Calculated properties

| Compound | Symmetry | System | Functional | Result |
|---|---|---|---|---|
| Hf2ZrC3 | Cmcm | - | DFT-PBE | longest C bond length in the first coordination shell 2.348 Å |
| HfNb2CN2 | Imm2 | -2.4% uniaxial strain along [010] | DFT-PBEsol | longest C bond length in the first coordination shell 2.208 Å; mean lateral strain ε_lat 0.491 % |
| Nb2Mo2CN3 | P2/m, #10 | uniaxial [010] strain of +2% | DFT-PBE | longest C bond length in the first coordination shell 2.198 Å; mean lateral strain ε_lat -0.474 % |
| Hf4CN3 | C2/m, #12 | +3% (001) biaxial strain | DFT-PBE | longest C bond length in the first coordination shell 2.311 Å; strain along the (001) plane normal -1.560 % |